Pb2AlTaO6 (P4/mmm), P4/mmm order with 33% unlike pairs by PET-OMAD-S (machine-learned potential) -> energy relative to the Fm-3m ordering 12.39 meV per atom
tetragonal Ti₃VRu₄ (P4/mmm), same cell size and shape as Ti₃VFe₄ by r2SCAN -> average DOS within approximately ±0.2 eV of the Fermi level 0.447 states/eV per atom
rhombohedral BaGa₂B₂Se₇ (R32) by HSE06 -> E_f -0.6 eV per atom
triclinic Cu₂C₃S₃ (P-1) by PET-MAD-S 1.6 (machine-learned potential) -> lowest zone-center optical phonon frequency (negative if imaginary) 44.76 cm⁻¹
Be5Fe (F-43m), +3% uniaxial strain along [001] by LDA -> average DOS within approximately ±0.2 eV of the Fermi level 0.560 states/eV per atom, spin polarization near E_F -41.26 %, maximum site-projected spin moment 1.055 Bohr magnetons, E_MCA (positive: easy axis, negative: easy plane) 0.003 meV per atom, E_MCA/V (easy axis positive) 0.064 MJ/m³, orbital magnetic moment μ_L of the most magnetic species 0.108 Bohr magnetons
tetragonal Rb₂ZnSnTe₄ (I-42m), uniaxially strained by -1.5% along [001], zero transverse strain by sX-LDA -> calculated energy band gap 1.3 eV
rhombohedral CaLa₂CoO₆ (R-3) by r2SCAN -> E_f -2.8 eV per atom
trigonal Ti₂Pt₂Se₇Te (P3m1), same cell size and shape as Zr₂Pt₂Se₇Te by r2SCAN+rVV10 -> average DOS within approximately ±0.4 eV of the Fermi level 0.437 states/eV per atom
orthorhombic SiO₂ (P2₁2₁2₁), biaxially strained by +1% in the (001) plane by PBEsol -> hole eff. mass (directional harmonic avg.) 1.728 m_0, E_strain -0.031 meV per atom, average in-plane stress (σ_xx + σ_yy)/2 (tensile > 0) 0.382 GPa
orthorhombic Ti₂Al₇ (Fmmm) by BEEF-vdW -> average DOS within approximately ±0.2 eV of the Fermi level 0.532 states/eV per atom
monoclinic BaSiS₃ (C2/m) by PBEsol -> m_e* 0.72 m_0
monoclinic Sn₅GeSe₆ (C2/m) by r2SCAN-L (remark: doubtful: it includes the strain energy of another functional's geometry) -> E_f -0.4 eV per atom